Within r²SCAN+rVV10//rev-vdW-DF2, atomic Si adsorbed on Si-terminated PtSi(011) (axes b < a < c) precovered with 15.8 Si per nm² (1.58 nm² cell) (remark: the same calculation in rev-vdW-DF2 missed its lab check on clean surfaces; the search may have missed a lower arrangement of the layer) is found to have an E_form using SiH4 gas and H2 gas as references of 0.19 eV and an adsorption energy difference from the bare surface (positive if weaker) of 0.14 eV.
a freestanding (001)-oriented HfO2 thin film 6 cation layers thick, cut from the ferroelectric orthorhombic Pca2_1 phase (polar axis c, 1×2 cell, with 2 × (OH⁻ added on the positive face and H⁺ added on the negative face), doped with 1 Nb for Hf and 1 N for O per 52 Å² cell, dopants in the outermost cation layer at the polarization's negative face) was studied in r²SCAN+rVV10 (remark: not checked against measurements; sensitive to the arrangement of H), where its change in vacuum-level discontinuity on dopant incorporation (surface with positive polarization charge minus surface with negative polarization charge) equals -1.11 eV.
Within detailed balance with unit sticking on optB88-vdW//rev-vdW-DF2, Mo(PF3)6 adsorbate on the silicon-terminated (112) face of tetragonal-phase MoSi2 (remark: the same calculation in rev-vdW-DF2 missed its lab check on binding energies) is found to have a log10 of the desorption rate constant in s⁻¹ at 200 °C of 10.6, a log10 of the desorption rate constant in s⁻¹ at 300 °C of 11.7 and a log10 of the desorption rate constant in s⁻¹ at 400 °C of 12.5.
S incorporated on the N sublattice next to a N self-interstitial in w-aluminum nitride (charge 0, Cs symmetry, local vibrational mode: the highest of 2, shared by the defect's S and N) was studied in RPBE at r²SCAN's lattice (remark: may lie within the host's longitudinal optical band), where its harmonic mode frequency ω (72-site supercell, Brillouin zone sampled at one point) equals 904 cm-1.